Simulation summary

AlSr$_{2}$O$_{3}$F in P4/nmm, no. 129 (gap: HSE06, wavelength: 589, thickness: 500) was studied in r2SCAN with independent particles and HSE06's gap, at long wavelengths, where its long-wavelength refractive index (IPA) equals 1.73 and its independent-particle birefringence Δn in the long-wavelength limit equals 0.018.
VCa$_{2}$O$_{3}$ in P$\bar{3}$m1, no. 164 (gap: HSE06, wavelength: 589, thickness: 500) was studied in r2SCAN+U with independent particles and HSE06's gap, at long wavelengths, where its long-wavelength refractive index (IPA) equals 2.03 and its independent-particle birefringence Δn in the long-wavelength limit equals 0.062.
Within r2SCAN with independent particles and HSE06's gap, at long wavelengths, Al4SiC4 in Pnma (gap: HSE06, wavelength: 589, thickness: 500) is found to have a long-wavelength refractive index (IPA) of 2.60 and an independent-particle birefringence Δn in the long-wavelength limit of 0.175.
MnCuO$_{2}$ in C2/m, no. 12 (gap: own, wavelength: 589, thickness: 500) was studied in r2SCAN+U+rVV10 with independent particles and r2SCAN+U+rVV10's gap, at long wavelengths, where its long-wavelength refractive index (IPA) equals 2.64 and its independent-particle birefringence Δn in the long-wavelength limit equals 0.504.